{"formula": "Y₅ScP₆", "sg": "No. 12", "xc": "r²SCAN", "absorptive part of the interband relative permittivity at 3 eV": 9.6, "absorptive part of the interband relative permittivity at 5 eV": 8.3}
{"formula": "Ca₂Ir₂Ga", "sg": "No. 15", "xc": "r²SCAN", "absorptive part of the interband relative permittivity at 0.5 eV": 31, "absorptive part of the interband relative permittivity at 0.75 eV": 27, "absorptive part of the interband relative permittivity at 1 eV": 22, "absorptive part of the interband relative permittivity at 1.25 eV": 19, "absorptive part of the interband relative permittivity at 1.5 eV": 18, "absorptive part of the interband relative permittivity at 2 eV": 15}